Simulation summary

At the HSE06+D3 level, TiSn3S2Se6 [Cm] shows a calculated smallest direct gap of 1.389 eV.
At the HSE06 level, the (100) ordered AlP0.4Sb0.6 surface [I-4m2] (8.3 Å slab) shows an electron affinity of 3.99 eV.
According to PBEsol, the (100) CaHOF surface [Pmn2_1] (7.0 Å slab) has a surface energy of 0.75 J/m².
According to HSE06, Mo2Ru5Cu [Amm2] has a density of states within about 0.4 eV of the Fermi level of 0.559 states/eV per atom.
At the GAM level, the (11-20) MAX-phase V2GaC surface (5.8 Å slab) (remark: doubtful: it includes the strain energy of another functional's geometry) shows a surface energy of 2.77 J/m².
According to MS1, P substituting for Te (next to 3 Be and 1 Zn) in Be3HgZn2Te6 [P3m1] (1 of 18 replaced) (remark: doubtful: it includes the strain energy of another functional's geometry) has a substitution energy of 1.00 eV.
According to PBEsol, Se substituting for Sb (site 2 of 7) in Al8AsSb7 [P3m1] (1 in 21) (remark: doubtful) has a substitution energy of -0.28 eV.
According to HSE06, BaAg3Sb2 [C2/m] (remark: doubtful: it includes the strain energy of another functional's geometry) has a formation energy of -0.48 eV per atom.
According to HSE06, a (100) film of Mn2Ga5 (about 9 Å thick, with Sn for the outermost Ga) has a calculated band gap of 0.00 eV.
At the PBEsol level, the neutral P self-interstitial in La6AsP2Te3 [P-1] (supercell of 36 atoms) shows a density of states within about 0.4 eV of the Fermi level of 0.411 states/eV per atom.
At the PBEsol level, a neutral Ta-on-Pd antisite defect in Ta2Pd [Fmmm] (supercell of 27 atoms, under tantalum-rich conditions) shows a formation energy of 1.06 eV.
At the PBEsol level, the (010) surface of La3ScO6 [Amm2] (9.3 Å film) shows a surface energy of 1.46 J/m².
According to r²SCAN+D3(BJ), a neutral Ga-on-As antisite (next to 2 Al, 1 Ga and 1 In) in InGaAlAs3 [C2] (36-atom cell, from the pure elements) has a formation energy of 2.71 eV.
According to HISS+SOC, the (001) WPd4 surface [I4/m] (7.6 Å slab) (remark: doubtful: it includes the strain energy of another functional's geometry) has a surface energy of 2.18 J/m².
At the PBEsol level, Sc7Hf2 [P-31m] shows a formation energy of 0.05 eV per atom.
At the r²SCAN+D3(BJ) level, CaAg4P2 [Cmmm] shows a formation energy of -0.36 eV per atom.
At the r2SCAN level, the (100) Pd4Ge surface [Cmmm] (6.0 Å slab) shows a mean distance to the nearest neighbour of 2.462 Å, a distance between the film's outermost nuclei of 4.059 Å and a shortest distance between two atoms of 2.449 Å.
At the HSE06 level, I substituting for Se in stannite copper cadmium germanium selenide [I-42m] (1 of 16 replaced) (remark: doubtful) shows a calculated widest gap near the Fermi level of 0.530 eV. In the lab, undoped Cu2CdGeSe4 (α, stannite type, I-42m) shows a band gap of 1.2 eV.
At the MGGAC level, a neutral Nb vacancy in Ba2TiNbO6 [Fm-3m] (supercell of 40 atoms) shows a density of states within about 0.4 eV of the Fermi level of 0.210 states/eV per atom.
According to LDA, the (110) ordered Mg2.5Zn0.5Ga2 surface [P4/mmm] (9.3 Å slab) has a density of states within about 0.2 eV of the Fermi level of 0.418 states/eV per atom.
At the r2SCAN level, the neutral F self-interstitial in TlFeF6 [R-3] (vs. pure elements, 32 atoms/cell) shows a formation energy of 0.43 eV.
At the WC level, Rh substituting for Ga (site 2 of 2) in monoclinic digallium trisulfide (1 of 12 replaced) (remark: doubtful: it includes the strain energy of another functional's geometry) shows a substitution energy of 2.79 eV.
At the LAK level, Ta2MoGe2Si4 [C2] shows a density of states within about 0.4 eV of the Fermi level of 0.285 states/eV per atom.
At the WC level, the (100) surface of Ca2Ir2In [P4/mbm] (13.7 Å film) shows a work function of 3.03 eV.